Computed values

| Compound | Symmetry | Case | Theory | Formation energy [eV/atom] |
|---|---|---|---|---|
| orthorhombic BaZnBiSb | Cmcm | spin-restricted | r2SCAN meta-GGA | -0.72 |
| orthorhombic CsKHgCl$_{4}$ | Ama2 | - | r2SCAN+rVV10 | -1.68 |
| tetragonal FeReO$_{5}$ | P4/n | - | r2SCAN meta-GGA | -1.57 |
| rhombohedral YCo(BO$_{3}$)$_{2}$ | R$\bar{3}$ | - | GGA-PBE | -2.34 |